First-principles data

According to PBEsol ΔSCF on r2SCAN+rVV10 geometries, an O atom (bonded to C, and to Al and Ru of the surface) of intact adsorbed EtCOOH on RuAl(110) (clean surface) (areal coverage of 1.00 per square nanometer) (remark: not checked against measurements) has a core-level O 1s binding-energy shift (relative to O bonded to C in gaseous EtCOOH, after adding the adsorbate-free surface's work function) of -1.78 eV.
According to HSE06+D3(BJ)//r2SCAN+rVV10, Ni_2 on α-cristobalite SiO$_2$(101) with 4.9 F/nm² (without surface reaction) (remark: the same calculation in r2SCAN+rVV10 missed its lab check; rests on an intact structure that is metastable against reacting with the surface; the flat form isn't level) has an energy of the heaped or upright form less the flat-lying form of 0.25 eV.
According to RPBE//rev-vdW-DF2, the elementary step SiH$_2$I$_2$* + * → SiHI$_2$* + H* on Mo(111) (remark: the path may rise further; it probably has a faster way to split; only an estimate, as no saddle converged) has an E$_a$ from the adsorbed reactant of 0.12 eV and a TS energy vs. gas-phase reactant of -0.08 eV.
According to r2SCAN+rVV10, a free-standing (101) film of 8 cation layers cut from polar orthorhombic (Pca21) Hf0.5Zr0.5O2 (polar axis c, Hf and Zr in alternate planes, with 1 × (OH⁻ added on the positive face and H⁺ added on the negative face) per 37 Å² cell) (remark: not checked against measurements) has a ⟨q$_{Bader}$⟩ of cations in cation layer 7 (numbered from the surface that P points to) of 2.67 e and a ⟨q$_{Bader}$⟩ of cations in cation layer 8 (numbered from the surface that P points to) of 2.60 e.
According to r2SCAN, S substituting for Rh at the unstable stacking fault for 1/6[11$\bar{2}$] slip on (111) in Rh (rhodium) in Fm$\bar{3}$m, No. 225 has a Bader charge on S at the site closest to the fault plane of -0.34 e, a distance between sulfur and its closest atom, for S on the site nearest the fault plane of 2.328 Å, a Bader charge on S in the bulk-like region far from the fault of -0.34 e, a shortest bond length of S in the bulk-like region away from the fault of 2.319 Å and a relaxation volume Ω$_{rel}$ in the bulk-like region distant from the fault of 2.0 Å³.
According to r2SCAN ΔSCF, a C atom (bonded to 6 Ti at 2.04 to 2.16 Å; 4.0 Å from the defect's centre; 2.0 Å into the electrode from the electrode's outer plane) at a C vacancy (2.0 Å into the electrode from the electrode's outer plane) in a stack of monoclinic HfO2(001) between Ti3AlC(001) electrodes (remark: atoms' shifts narrowly missed their lab check; one small model of the interface; the stack's own moments are left out) has a C 1s core-level shift (CLS) referenced to the same atom in the defect-free cell of 0.04 eV.
According to r2SCAN with HSE06 band edges, the point defect $\mathrm{Cr_{Ga}}$ in corundum-type gallium oxide (remark: a further charge may be stable; this method missed its lab check) has a highest thermodynamically stable charge state of 3 e and a lowest stable charge state of 0.00 e.
According to r2SCAN, an O atom (bonded to 2 In and 2 Zn; 3.15 Å from the defect) at interstitial H (charge -1; as a hydroxyl; nearest metals Zn at 2.2 Å, In at 2.4 Å, Zn at 2.5 Å, In at 2.6 Å and Zn at 2.6 Å) in a-InZnO (In:Zn = 1:3) (remark: such values missed their lab check; a learned potential made the glass; it may ionize in a larger cell; metals trap two of the electrons, and in HSE06 such forms are almost never as stable as charge +1; includes a lasting rearrangement of the glass) has a ¹⁷O quadrupolar coupling constant C_Q of 3.47 MHz and an asymmetry parameter of the nuclear quadrupole interaction of 0.34.
At the rev-vdW-DF2 level, cyclo[CH2CH2CH2CH2CH2CH2] adsorbed on Al-terminated γ-TiAl(110) shows a d(C–C) in the adsorbate of 1.53 Å.
According to r2SCAN + Boltzmann transport with a constant mean free path, Co$_2$YB$_2$ in I4/mmm, No. 139 (r2SCAN-optimized geometry) (remark: this method missed its lab check) has an initial slope dρ_H/dB of the ordinary Hall resistivity for B ∥ a at 295 K (negative if electron-like) of 1.88 ×10⁻¹⁰ m³/C, a R$_H$ (ordinary, B → 0, B ∥ c, T = 295 K, negative if electron-like) of 2.89 ×10⁻¹⁰ m³/C and a direction-averaged ordinary low-field Hall coefficient R$_H$ at 295 K (negative for electrons) of 2.21 ×10⁻¹⁰ m³/C.
According to HSE06 on r2SCAN geometries, an O atom (bonded to 2 In and 2 Zn at 2.03 to 2.15 Å) in amorphous mixed oxide of indium, gallium and zinc in the atomic proportions 4:2:3 (defect-free quenched configuration #6) (remark: such values missed their lab check; a learned potential made the glass) has a ¹⁷O quadrupolar coupling constant C_Q of 3.09 MHz.
At the r2SCAN level, a free-standing (111) slab, 1.27 nm thick, of CoSi (cobalt monosilicide) in P2$_1$3, No. 198 (asymmetric slab of 20 atomic layers, Co-terminated top surface cut 0.71 Å above the next Si layer, T = 300 K, transport along [10$\bar{1}$], projected onto atomic spheres) (remark: magnetic here, unlike the bulk, perhaps spuriously; functionals differ widely on its moments) shows a fraction of the ballistic conductance carried by layer 7 from the top (Co) of 12.1 %, a fraction of the ballistic conductance carried by layer 8 from the top (Si) of 0.2 %, a fraction of the ballistic conductance carried by layer 9 from the top (Co) of 2.7 %, a fraction of the ballistic conductance carried by layer 10 from the top (Si) of 0.6 %, a fraction of the ballistic conductance carried by layer 11 from the top (Co) of 12.7 % and a fraction of the ballistic conductance carried by layer 12 from the top (Si) of 0.4 %.